DFT results

When a surface Ge atom (bonded to 3 Ge, and to Si of the adsorbate; level with the adsorbate-free surface's top heavy atom) beside the adsorbed product of the step Ge-H* + Si2Cl6 → Ge-Si(SiCl3)Cl2* + HCl (SiCl3 = trichlorosilyl) on 2×1-reconstructed Ge(100) slab with both atoms of every dimer singly H-terminated (adsorbate coverage of 0.78 per nm²) is calculated with PBEsol ΔSCF on r2SCAN+rVV10 geometries (remark: its lab check passed, but had no case like this; a 3p hole stands in for the 3d one; the product may have lower forms), the Ge 3d5/2 binding energy (referenced to the vacuum level of the adsorbate-free surface, calibrated to one measured line) is 33.77 eV and the Ge 3d5/2 BE shift from the substrate signal is 0.06 eV.